First-principles data

Bi5Y4Ca(001) surface (Immm, no. 71), CaBi-terminated, with Y beneath and, on the other side, Y-terminated, with Bi beneath; r2SCAN+rVV10; mean surface energy: 0.97 J/m²; mean tensile surface stress averaged over directions: 1.1 N/m
In3Ru(001) surface (P4_2/mnm, no. 136), terminated by a half layer of In, with In beneath, from the bulk band edges; r2SCAN meta-GGA; electron affinity: 3.67 eV